Computed values

With HISS, we obtain for C4H6N6O3 (C2/c) (+2.4% biaxial strain in the (001) plane) a calculated smallest direct gap of 4.152 eV.
Calculations on Hg2Cd6S7Se (P3m1) with GLLB-SC yield a calculated smallest direct gap of 1.129 eV.
As measured, unstrained Ga2Se3 (α, sphalerite, F-43m) has a smallest direct gap of 2.1 eV. With PBE0-1/3, we obtain for gallium selenide (Ga2Se3) (Pnma, orthorhombic) (at the lattice parameters of Sb2Se3) a calculated smallest direct gap of 2.845 eV and a median energy of the optical transitions of 6.701 eV.
With DSH, we obtain for magnesium molybdenum nitride (Mg3MoN4) (Pmn21, orthorhombic) ((010)-plane biaxial strain: +1.5%, cell clamped out of plane) a calculated smallest direct gap of 5.096 eV.
With DFT (PBEsol), we obtain for rhodium bismuth selenide (RhBiSe) (P213, cubic) (under 1.5 GPa) a calculated smallest direct gap of 0.664 eV.
Calculations on cadmium zinc telluride (CdZnTe2) (Pna21, orthorhombic) (-1.2% strain applied along the [001] axis) with hybrid DFT (HSE06) yield a calculated smallest direct gap of 1.912 eV.
With DD-RSH-CAM, we obtain for C10H14O4Pt (P-1, triclinic) a calculated smallest direct gap of 5.715 eV.
With hybrid DFT (HSE06), we obtain for strontium bismuth oxide (SrBi2O6) (P-31m, trigonal) a calculated smallest direct gap of 2.851 eV.